| crystal | symmetry | system | method | remark | result |
|---|---|---|---|---|---|
| ZrNbN2 | Pmma | - | GGA-PBEsol | - | bulk modulus 298 GPa |
| Ga4AlP5 | R3m | - | PET-MAD-S 1.6+D3(BJ) (machine-learned potential) | - | shear modulus (Hill average) 49.66 GPa; Young's modulus (Hill average) 123.9 GPa; elastic constant C11 157.9 GPa; elastic constant C12 48.49 GPa; elastic constant C13 38.35 GPa; elastic constant C33 169.2 GPa |
| Si2Sn | P4/nmm | - | HSE06 | doubtful: it includes the strain energy of another functional's geometry | formation energy 0.35 eV/atom |
| Hf2PbSiO8 | Cmm2 | - | PET-OMat-S (machine-learned potential) | - | volume 11.9 Å³/atom |
| TaVGa | Imma | -0.5% biaxial strain in the (100) plane | r²SCAN | - | lowest optical phonon at the zone centre (negative if imaginary) 114.9 cm⁻¹ |
| HfSeH2 | R3m | - | LDA | - | bulk modulus 125 GPa |
| Cs2AuScH6 | Cm | - | GGA-PBEsol | - | density 3.964 g/cm³; mean distance to the nearest neighbour 2.036 Å; lattice constant a 8.791 Å; lattice constant b 11.43 Å; lattice constant c 5.425 Å; β of the conventional cell 127.9 ° |
| WPd6Zn | P4/mmm | - | WC | - | density of states within about 0.2 eV of the Fermi level 0.375 states/eV per atom |